DFT results

| formula | symmetry | system | functional | result | observed |
|---|---|---|---|---|---|
| Hf₂Zr₃S₇Se₃ | #156 | (0001)-plane biaxial strain: +3% | rev-vdW-DF2 | cell length a 3.783 Å; c 29.17 Å; ρ 5.016 g/cm³; average nearest-neighbor distance 2.606 Å; minimum first-shell coordination distance d_min of Se 2.699 Å; largest Se–ligand distance in the first coordination shell 2.717 Å | - |
| Ru₂PtAg | #156 | (0001)-plane biaxial strain: -1.5% | r²SCAN | cell length a 2.706 Å; c 27.60 Å; ρ 14.38 g/cm³; average nearest-neighbor distance 2.648 Å; minimum first-shell coordination distance d_min of Ag 2.706 Å; largest Ag–ligand distance in the first coordination shell 2.929 Å | - |
| Ge₄Bi₃SbTe₁₀ | #6 | - | r²SCAN | cell length a 9.768 Å; b-axis length 6.049 Å; c 10.14 Å; ρ 6.421 g/cm³; average nearest-neighbor distance 2.844 Å; conventional unit cell angle β 92.44 deg | - |
| Sn₂Si₆C₇Ge | #156 | (0001)-plane biaxial strain: +0.8% | GGA-PBE | cell length a 3.313 Å; c 22.19 Å; ρ 4.429 g/cm³; average nearest-neighbor distance 1.975 Å; largest Ge–ligand distance in the first coordination shell 2.412 Å; out-of-plane strain normal to (0001) -0.314 % | - |
| TaMo₃S₇Te | #8 | - | r²SCAN+D3(BJ) | cell length a 25.70 Å; b-axis length 3.258 Å; c 5.633 Å; ρ 5.925 g/cm³; average nearest-neighbor distance 2.436 Å; conventional unit cell angle β 102.6 deg | - |
| WMo₃Te₈ | #44 | uniaxial strain ∥ [100]: +0.5% | rev-vdW-DF2 | cell length a 3.553 Å; b-axis length 28.11 Å; c 6.116 Å; ρ 8.115 g/cm³; average nearest-neighbor distance 2.731 Å; minimum first-shell coordination distance d_min of W 2.732 Å | - |
| ZrTiO₄ | #18 | - | GGA-PBE | cell length a 4.766 Å; b-axis length 5.132 Å; c 5.704 Å; ρ 4.835 g/cm³; average nearest-neighbor distance 1.967 Å; minimum first-shell coordination distance d_min of Zr 2.035 Å | ZrTiO4 (orthorhombic, Pbcn): density = 5.15 g/cm³ (theoretical density from unit cell) |
| LaYGeI2 | R3m | +1% biaxial strain in the (0001) plane | PBE+D3(BJ) | cell length a 4.351 Å; c 31.50 Å; ρ 5.345 g/cm³; average nearest-neighbor distance 3.067 Å; minimum first-shell coordination distance d_min of La 3.019 Å; largest La–ligand distance in the first coordination shell 3.278 Å | - |
| Ca₂Co₃Si₄ | #72 | - | GGA-PBE | cell length a 9.712 Å; b-axis length 11.13 Å; c 5.409 Å | - |
| Ti₂Ru₄RhAl₃ | #99 | (110)-plane biaxial strain: -0.75% | GGA-PBEsol | cell length a 3.014 Å; c 14.81 Å; ρ 8.440 g/cm³; average nearest-neighbor distance 2.566 Å; minimum first-shell coordination distance d_min of Rh 2.607 Å; largest Rh–ligand distance in the first coordination shell 3.014 Å | - |
| TaWMo | #42 | (001)-plane biaxial strain: -1.6% | LDA | cell length a 3.112 Å; b-axis length 4.437 Å; c 13.57 Å; ρ 16.34 g/cm³; average nearest-neighbor distance 2.698 Å; minimum first-shell coordination distance d_min of W 2.693 Å | - |
| Zr₄HfO₁₀ | #71 | - | r²SCAN | cell length a 3.594 Å; b-axis length 5.083 Å; c 17.97 Å; ρ 7.114 g/cm³; average nearest-neighbor distance 2.197 Å; minimum first-shell coordination distance d_min of Zr 2.202 Å | - |
| Pt₂Se₃Te | #164 | (0001)-plane biaxial strain: +2% | r²SCAN+D3(BJ) | cell length a 3.899 Å; c 19.76 Å; ρ 9.633 g/cm³; average nearest-neighbor distance 2.583 Å; minimum first-shell coordination distance d_min of Pt 2.554 Å; largest Pt–ligand distance in the first coordination shell 2.663 Å | - |
| CuNiInF₆ | #102 | - | PBE+U | cell length a 4.928 Å; c 9.874 Å | - |
| NbVGa₆ | #12 | - | GGA-PBEsol | cell length a 9.357 Å; b-axis length 3.741 Å; c 7.480 Å; ρ 7.782 g/cm³; average nearest-neighbor distance 2.629 Å; conventional unit cell angle β 113.6 deg | - |
| InGa₃O₆ | #146 | (0001)-plane biaxial strain: -2% | GGA-PBEsol | cell length a 5.032 Å; c 13.93 Å; ρ 6.848 g/cm³; average nearest-neighbor distance 1.938 Å; minimum first-shell coordination distance d_min of Ga 1.911 Å; largest Ga–ligand distance in the first coordination shell 2.094 Å | - |
| ZnSnN2 | R3m | at 6 GPa | GGA-PBEsol | cell length a 3.343 Å; c 16.13 Å; ρ 6.767 g/cm³; average nearest-neighbor distance 2.013 Å; minimum first-shell coordination distance d_min of Zn 1.998 Å; largest Zn–ligand distance in the first coordination shell 2.051 Å | - |
| Na₃SbO₃ | #217 | - | GGA-PBEsol | cell length a 9.485 Å; ρ 3.717 g/cm³; average nearest-neighbor distance 2.151 Å | - |
| Li₃Fe₄CdO₈ | #12 | - | PBE+U | cell length a 10.51 Å; b-axis length 6.082 Å; c 6.226 Å; conventional unit cell angle β 125.2 deg | - |
| In3AlAs4 | R3m | +1.5% biaxial strain in the (0001) plane | GGA-PBE | cell length a 4.359 Å; c 41.78 Å; ρ 4.864 g/cm³; average nearest-neighbor distance 2.617 Å; minimum first-shell coordination distance d_min of As 2.478 Å; largest As–ligand distance in the first coordination shell 2.691 Å | - |
| TaZn2 | P63/mmc | -1% biaxial strain in the (0001) plane | GGA-PBE | cell length a 5.010 Å; c 8.161 Å; ρ 11.67 g/cm³; average nearest-neighbor distance 2.603 Å; minimum first-shell coordination distance d_min of Ta 2.913 Å; largest Ta–ligand distance in the first coordination shell 3.097 Å | unstrained TaZn2 (MgZn2 type (C14), P63/mmc): a = 5.07, c = 8.21 Å |
| tetragonal SrHfO₃ | #140 | - | GGA-PBE | cell length a 5.779 Å; c 8.325 Å; ρ 7.504 g/cm³; average nearest-neighbor distance 2.194 Å; minimum first-shell coordination distance d_min of O 2.081 Å; largest O–ligand distance in the first coordination shell 2.087 Å | SrHfO3 (orthorhombic perovskite, Pnma): density = 7.6 g/cm³ |
| Pd3IrPt2Ge3 | Pm | +3% biaxial strain in the (010) plane | r²SCAN | cell length a 6.545 Å; b-axis length 3.561 Å; c 6.549 Å; ρ 13.33 g/cm³; average nearest-neighbor distance 2.508 Å; minimum first-shell coordination distance d_min of Pd 2.481 Å | - |
| VNbO₄ | #14 | spin polarization neglected | GGA-PBE | cell length a 5.568 Å; b-axis length 4.778 Å; c 5.573 Å; ρ 5.242 g/cm³; average nearest-neighbor distance 1.974 Å | - |